{"formula": "Sr4NiPtCu2P4", "sg": "Imm2, No. 44", "case": "ε_biax = +1% in the (001) plane", "xc": "r2SCAN", "a-axis length [Å]": 4.075, "b [Å]": 17.86, "lattice constant c [Å]": 6.951, "mass density [g/cm^3]": 5.614, "mean nearest-neighbor separation [Å]": 2.586, "minimum distance from P to its nearest neighbors [Å]": 2.209}
{"formula": "CaLiAs", "sg": "I4/mmm, No. 139", "xc": "WC", "frequency of the lowest Γ-point optical mode (negative values denote imaginary frequencies) [cm⁻¹]": 87.26}
{"formula": "AuBiTe2", "sg": "R-3m, No. 166", "xc": "GAM", "DOS near E_F (about ±0.2 eV) [states/eV per atom]": 0.357, "mean Fermi speed [10⁵ m/s]": 5.822, "elastic modulus C11 [GPa]": 46.45, "elastic modulus C12 [GPa]": 38.72, "elastic modulus C13 [GPa]": 27.01, "elastic modulus C33 [GPa]": 54.55}
{"formula": "ordered HgS0.75Te0.25", "sg": "Amm2, No. 38", "xc": "r2SCAN+D3(BJ)-ATM", "atomic volume [Å³/atom]": 27.9}